DFT results

trimolybdenum silicide in Pm-3n, no. 223, unsupported nanowire of diameter 0.43 nm with its axis along [110], made, 7 atoms per repeat, as Mo5Si2, 300 K, current along the wire; PBEsol + non-self-consistent spin-orbit coupling on rescaled r²SCAN geometries (remark: not checked against measurements; functionals differ widely on its moments; gapped, so only thermal carriers conduct and the value is very unsure); conductance in the ballistic limit 0.0001 G₀; Sharvin conductance per unit area 0.000 ×10¹⁵ S/m²; Sharvin conductance per unit area relative to the bulk value 0.000; bulk-normalized conductivity (CRTA, same τ as bulk) 0.000
tantalum nitride in Fm-3m, no. 225, unsupported nanowire of diameter 0.65 nm with its axis along [111], made, 24 atoms per repeat, as Ta12N12, 300 K, current along the wire; PBEsol on rescaled r²SCAN geometries (remark: not checked against measurements; partly reconstructed from the ideal cut; functionals differ widely on its moments); ballistic conductance G with a rigid -0.2 eV shift of the Fermi level 0.802 G₀; ballistic conductance G with a rigid -0.1 eV shift of the Fermi level 0.535 G₀; ballistic conductance G with a rigid +0.1 eV shift of the Fermi level 0.520 G₀; ballistic conductance G with a rigid +0.2 eV shift of the Fermi level 1.04 G₀
tantalum carbide in Fm-3m, no. 225, unsupported nanowire of diameter 1.27 nm with its axis along [110], made, 36 atoms per repeat, as Ta18C18, 300 K, current along the wire; PBEsol + non-self-consistent spin-orbit coupling on rescaled r²SCAN geometries (remark: not checked against measurements; functionals differ widely on its moments; its moments gain little, and may vanish with more k-points); conductance in the ballistic limit 7.08 G₀; Sharvin conductance per unit area 0.437 ×10¹⁵ S/m²; Sharvin conductance per unit area relative to the bulk value 0.404; bulk-normalized conductivity (CRTA, same τ as bulk) 0.147
PtAl2 in Fm-3m, free-standing 0.47 nm diameter [100] nanowire, 6 atoms per repeat, as Al4Pt2, 300 K, current along the wire; r²SCAN (remark: not checked against measurements); conductance in the ballistic limit 1.96 G₀; Sharvin conductance per unit area 0.874 ×10¹⁵ S/m²; Sharvin conductance per unit area relative to the bulk value 0.948; bulk-normalized conductivity (CRTA, same τ as bulk) 0.575
iridium in Fm-3m, no. 225, unsupported nanowire of diameter 2.04 nm with its axis along [100], made, 88 atoms per repeat, 300 K, current along the wire; r²SCAN (remark: not checked against measurements); conductance in the ballistic limit 37.1 G₀; Sharvin conductance per unit area 0.881 ×10¹⁵ S/m²; Sharvin conductance per unit area relative to the bulk value 0.435; bulk-normalized conductivity (CRTA, same τ as bulk) 0.167
Al3Ti in I4/mmm, free-standing 1.29 nm diameter [100] nanowire, D022 structure, 32 atoms per repeat, as Al24Ti8, 300 K, current along the wire; r²SCAN (remark: not checked against measurements; magnetic here, unlike the bulk, perhaps spuriously); conductance in the ballistic limit 5.36 G₀; Sharvin conductance per unit area 0.317 ×10¹⁵ S/m²; Sharvin conductance per unit area relative to the bulk value 0.576; bulk-normalized conductivity (CRTA, same τ as bulk) 0.265; majority-spin ballistic conductance fraction G_maj/(G_maj + G_min) 47 %
TaP in I41md, free-standing 2.05 nm diameter [100] nanowire, 70 atoms per repeat, as Ta35P35, 300 K, current along the wire; r²SCAN (remark: not checked against measurements; partly reconstructed from the ideal cut; magnetic here, unlike the bulk, perhaps spuriously; another spin state competes; the k-mesh may miscount a channel); ballistic conductance G with a rigid -0.2 eV shift of the Fermi level 8.21 G₀; ballistic conductance G with a rigid -0.1 eV shift of the Fermi level 7.61 G₀; ballistic conductance G with a rigid +0.1 eV shift of the Fermi level 8.72 G₀; ballistic conductance G with a rigid +0.2 eV shift of the Fermi level 8.80 G₀
hafnium nitride in Fm-3m, no. 225, unsupported nanowire of diameter 1.28 nm with its axis along [110], made, 36 atoms per repeat, as Hf18N18, 300 K, current along the wire; PBEsol on rescaled r²SCAN geometries (remark: not checked against measurements; another spin state competes); conductance in the ballistic limit 7.45 G₀; Sharvin conductance per unit area 0.451 ×10¹⁵ S/m²; Sharvin conductance per unit area relative to the bulk value 0.385; bulk-normalized conductivity (CRTA, same τ as bulk) 0.114; majority-spin ballistic conductance fraction G_maj/(G_maj + G_min) 60 %
ScAl in Pm-3m, free-standing 0.77 nm diameter [111] nanowire, 14 atoms per repeat, as Al7Sc7, 300 K, current along the wire; r²SCAN (remark: not checked against measurements; partly reconstructed from the ideal cut; magnetic here, unlike the bulk, perhaps spuriously; very sensitive to the Fermi level); conductance in the ballistic limit 1.10 G₀; Sharvin conductance per unit area 0.185 ×10¹⁵ S/m²; Sharvin conductance per unit area relative to the bulk value 0.487; bulk-normalized conductivity (CRTA, same τ as bulk) 0.351; majority-spin ballistic conductance fraction G_maj/(G_maj + G_min) 51 %
HfAl3 in I4/mmm, no. 139, unsupported nanowire of diameter 1.15 nm with its axis along [100], made, D022 structure, 24 atoms per repeat, as Al18Hf6, 300 K, current along the wire; PBEsol on rescaled r²SCAN geometries (remark: not checked against measurements; partly reconstructed from the ideal cut); ballistic conductance G with a rigid -0.2 eV shift of the Fermi level 3.67 G₀; ballistic conductance G with a rigid -0.1 eV shift of the Fermi level 4.17 G₀; ballistic conductance G with a rigid +0.1 eV shift of the Fermi level 6.61 G₀; ballistic conductance G with a rigid +0.2 eV shift of the Fermi level 4.28 G₀
cobalt aluminide in Pm-3m, no. 221, unsupported nanowire of diameter 1.91 nm with its axis along [110], made, 102 atoms per repeat, as Al51Co51, 300 K, current along the wire; GGA-PBEsol (remark: not checked against measurements; the k-mesh may miscount a channel); ballistic conductance G with a rigid -0.2 eV shift of the Fermi level 13.5 G₀; ballistic conductance G with a rigid -0.1 eV shift of the Fermi level 12.7 G₀; ballistic conductance G with a rigid +0.1 eV shift of the Fermi level 13.1 G₀; ballistic conductance G with a rigid +0.2 eV shift of the Fermi level 13.4 G₀
Al3Os2 in I4/mmm, no. 139, unsupported nanowire of diameter 0.77 nm with its axis along [110], made, 15 atoms per repeat, as Al9Os6, 300 K, current along the wire; r²SCAN (remark: not checked against measurements; magnetic here, unlike the bulk, perhaps spuriously; another spin state competes); conductance in the ballistic limit 4.99 G₀; Sharvin conductance per unit area 0.829 ×10¹⁵ S/m²; Sharvin conductance per unit area relative to the bulk value 1.49; bulk-normalized conductivity (CRTA, same τ as bulk) 1.09; majority-spin ballistic conductance fraction G_maj/(G_maj + G_min) 50 %